DFT results

1. sinoite (Si2N2O), O monovacancy, M_tot = 1 μ_B at q = -1, M_tot = 0 μ_B at q = -2: r²SCAN (remark: this method missed its lab check) (-1/-2) charge transition level above the VBM 5.58 eV, (-1/-2) charge transition level below the CBM 0.05 eV
2. missing S atom in free-standing puckered monolayer GeS: dielectric-dependent range-separated hybrid r2SCAN (remark: such values missed their lab check) (+1/0) charge transition level above the VBM 0.81 eV, (+1/0) charge transition level below the CBM 2.65 eV, (+1/0) transition level referenced to vacuum -5.33 eV, (0/-1) charge transition level above the VBM 2.45 eV, (0/-1) charge transition level below the CBM 1.01 eV, (0/-1) transition level referenced to vacuum -3.69 eV
3. V_Ga in free-standing monolayer GaTe: dielectric-dependent range-separated hybrid r2SCAN (remark: such values missed their lab check) (+1/0) charge transition level above the VBM 0.33 eV, (+1/0) charge transition level below the CBM 2.50 eV, (+1/0) transition level referenced to vacuum -5.76 eV, (0/-1) charge transition level above the VBM 1.06 eV, (0/-1) charge transition level below the CBM 1.77 eV, (0/-1) transition level referenced to vacuum -5.02 eV
4. alpha-Al2O3 [R-3c], vacancy of O, net spin 0 μB at charge 0 and 1 μB at charge -1: r²SCAN (remark: one charge is never the lowest (negative U); this method missed its lab check) (0/-1) charge transition level above the VBM 7.08 eV, (0/-1) charge transition level below the CBM 0.08 eV
5. WO3 [P2_1/c], Si in an interstitial position: HSE06 + a hydrogenic model with r2SCAN's band mass (remark: a lower state may be missing; the host's gap is unsure; this method missed its lab check) (+1/0) charge transition level above the VBM 3.10 eV, (+1/0) charge transition level below the CBM 0.01 eV
6. an adatom of Ti on free-standing monolayer GaS: HSE06 (remark: such values missed their lab check) (+2/+1) charge transition level above the VBM 0.66 eV, (+2/+1) charge transition level below the CBM 2.58 eV, (+2/+1) transition level referenced to vacuum -6.12 eV, (+1/0) charge transition level above the VBM 1.65 eV, (+1/0) charge transition level below the CBM 1.59 eV, (+1/0) transition level referenced to vacuum -5.13 eV
7. β-Si3N4 [P63/m], N on Si's site, net spin 0 μB at charge -3 and 1 μB at charge -4, in a metastable form at charge -3: HSE06 (remark: one charge is never the lowest (negative U); the same atoms are lower as another defect; an unsure charge correction) (-3/-4) charge transition level above the VBM 4.30 eV, (-3/-4) charge transition level below the CBM 1.47 eV
8. adsorbed Bi atom (Bi_ad) on free-standing monolayer 1T-ZrS2: HSE06 (remark: a charge is only barely stable; such values missed their lab check) (0/-1) charge transition level above the VBM 2.03 eV, (0/-1) charge transition level below the CBM 0.03 eV, (0/-1) transition level referenced to vacuum -5.08 eV
9. tetragonal BaTiO3 [P4mm], Ru dopant on a Ti site: r2SCAN with HSE06 band edges (remark: the perfect host is probably unstable at 0 K; less sure for a partly filled d or f shell; a charge may not be stable; the host's gap is unsure) (+1/0) charge transition level above the VBM 2.07 eV, (+1/0) charge transition level below the CBM 1.23 eV, (0/-1) charge transition level above the VBM 2.23 eV, (0/-1) charge transition level below the CBM 1.08 eV, (-1/-2) charge transition level above the VBM 2.39 eV, (-1/-2) charge transition level below the CBM 0.92 eV
10. 4H-SiC [P6_3mc], Tc dopant on a Si site, Si(k) site, total magnetization 2 μ_B (q = +1) and 1 μ_B (q = 0): HSE06 (+1/0) charge transition level above the VBM 1.62 eV, (+1/0) charge transition level below the CBM 1.52 eV
11. α-quartz SiO2 [P3_221], Gd dopant on a Si site: r2SCAN with HSE06 band edges + a polaron self-interaction correction (remark: a charge may not be stable; the host's gap may be too narrow; the carriers probably lie mostly on the host's atoms; this method missed its lab check; 4f levels left out) (0/-1) charge transition level above the VBM 2.60 eV, (0/-1) charge transition level below the CBM 5.20 eV
12. diamond cubic Si [Fd-3m], Ta on Si's site, net spin 1 μB at charge 0 and 2 μB at charge -1: DD-r2SCAN (0/-1) charge transition level above the VBM 0.72 eV, (0/-1) charge transition level below the CBM 0.42 eV [experiment: Si (Fd-3m): defect level below the conduction band = 0.22 eV (for Ta, acceptor)]
13. zinc-blende CdS [F-43m], interstitial Cu: DD-RSH-CAM + a hydrogenic model with r2SCAN's band mass (remark: a lower state may be missing; less sure for a partly filled d or f shell; this method missed its lab check) (+1/0) charge transition level above the VBM 2.65 eV, (+1/0) charge transition level below the CBM 0.03 eV
14. alpha-TeO2, Zn in an interstitial position: r2SCAN with HSE06 band edges (remark: a lower state may be missing; the host's gap may be too narrow; the carriers probably lie mostly on the host's atoms) (+2/0) charge transition level above the VBM 2.61 eV, (+2/0) charge transition level below the CBM 1.55 eV
15. trigonal Te [P3121], interstitial B: DD-RSH-CAM (remark: an unsure finite-size correction; a lower state may be missing; spin-orbit coupling matters here, and is left out; a charge may not be stable; this method missed its lab check) (+1/0) charge transition level above the VBM 0.19 eV, (+1/0) charge transition level below the CBM 0.25 eV, (0/-1) charge transition level above the VBM 0.34 eV, (0/-1) charge transition level below the CBM 0.11 eV
16. Si2CN4 [Aea2], B in an interstitial position: DD-RSH-CAM (remark: a lower state may be missing; this method missed its lab check) (+3/+1) charge transition level above the VBM 2.00 eV, (+3/+1) charge transition level below the CBM 5.46 eV, (+1/0) charge transition level above the VBM 3.88 eV, (+1/0) charge transition level below the CBM 3.59 eV, (0/-1) charge transition level above the VBM 4.62 eV, (0/-1) charge transition level below the CBM 2.85 eV